Computed values

Task: estimate the SevenNet-0 (machine-learned potential) result for AlCoNiRu (P4/mmm) (2:2 superlattice).
Answer: E_f -0.24 eV/atom

Q: What does PET-MAD-S 1.6 (machine-learned potential) give for Te₂TiZr (P6̄m2) (3:3 superlattice)?
A: The E_f is -0.88 eV/atom.

Task: estimate the HSE result for ScInNb2O8 (P21) (2 + 2 superlattice).
Answer: E_f -2.71 eV/atom

Q: What does r2SCAN-L give for SeTeZr₂ (P2₁/c) (2:2 superlattice) (remark: doubtful: it includes the strain energy of another functional's geometry)?
A: The E_f is -1.14 eV/atom.

Task: estimate the r2SCAN+rVV10 result for B₃CoHf (Cmcm).
Answer: E_f -0.69 eV/atom

Q: What does r²SCAN give for BiLu₂Sb (R3̄m)?
A: The E_f is -1.07 eV/atom.

Task: estimate the PET-OMat-S (machine-learned potential) result for CrMg₂MoN₄ (P3̄m1) (2:2 superlattice).
Answer: E_f -0.83 eV/atom

Task: estimate the MACE-MPA-0+D3(BJ) (machine-learned potential) result for AuLa₂LiO₂STe (Pm) (2:2 superlattice).
Answer: E_f -2.27 eV/atom

Q: What does optPBE-vdW give for Pd₂S (P6₃/mmc)?
A: The E_f is -0.18 eV/atom.

Task: estimate the r2SCAN+SOC result for HfZrCu2Ga2 (P-6m2) (2 + 2 superlattice).
Answer: E_f -0.46 eV/atom

Task: estimate the MS-B86bl result for BCNi₂ (Amm2) (3:3 superlattice).
Answer: E_f 0.20 eV/atom

Q: What does r²SCAN give for Pb2CdHgS3Se (R3m) (1 + 1 superlattice)?
A: The E_f is -0.51 eV/atom.

Q: What does rMS-RPBEl give for InGa3PNAs2 (Pmm2) (1 + 1 superlattice) (remark: doubtful: it includes the strain energy of another functional's geometry)?
A: The E_f is -0.09 eV/atom.

Task: estimate the MACE-MPA-0+D3(BJ) (machine-learned potential) result for Mo₃S₄Se₄W (Pm).
Answer: E_f -0.81 eV/atom

Task: estimate the WC result for NbNiPd (Pmmm) (1 + 1 superlattice).
Answer: E_f -0.33 eV/atom

Q: What does HSE give for Bi₄MgPb₂Zn (P4/mmm) (2:2 superlattice) (remark: doubtful: it includes the strain energy of another functional's geometry)?
A: The E_f is 0.07 eV/atom.